Simulation summary

| compound | space group | case | functional | result | observed |
|---|---|---|---|---|---|
| purple plague (AuAl2) | Fm-3m | +1% uniaxial strain along [111], other dimensions held | PET-OMAD-S (machine-learned potential) | lowest optical phonon at the zone centre (negative if imaginary) 214.7 cm⁻¹ | - |
| Ge5Si | Imm2 | under biaxial strain of -0.5% in the (001) plane | DFT (PBEsol) | lowest optical phonon at the zone centre (negative if imaginary) 74.04 cm⁻¹ | - |
| lanthanum yttrium oxide | P3m1 | - | PET-MAD-S 1.6 (machine-learned potential) | lowest optical phonon at the zone centre (negative if imaginary) 106.8 cm⁻¹ | - |
| 1T-nickel ditelluride | - | - | PBE+D3(BJ) | lowest optical phonon at the zone centre (negative if imaginary) 83.96 cm⁻¹ | - |
| cubic perovskite cesium cadmium fluoride | - | - | PBE+D4 | lowest optical phonon at the zone centre (negative if imaginary) 77.51 cm⁻¹; mean electronic relative permittivity 2.604; long-wavelength refractive index (mean over directions) 1.614; birefringence (extraordinary less ordinary index) 0.000 | - |
| cubic aluminium phosphide | - | under uniaxial strain of +1.6% in the [110] direction, other dimensions fixed | r2SCAN meta-GGA | lowest optical phonon at the zone centre (negative if imaginary) 427.9 cm⁻¹; mean electronic relative permittivity 7.347; long-wavelength refractive index (mean over directions) 2.711 | unstrained AlP (zinc-blende, F-43m): electronic permittivity = 7.5; unstrained AlP (zincblende, F-43m): refractive index = 3 (298 K) |
| LiAu2 | P-3m1 | (0001)-plane biaxial strain: +3.6%, cell clamped out of plane | SevenNet-l3i5 (machine-learned potential) | lowest optical phonon at the zone centre (negative if imaginary) 39.89 cm⁻¹ | - |
| Cd2Zn5S6Se | R3m | - | SevenNet-l3i5 (machine-learned potential) | lowest optical phonon at the zone centre (negative if imaginary) 25.83 cm⁻¹ | - |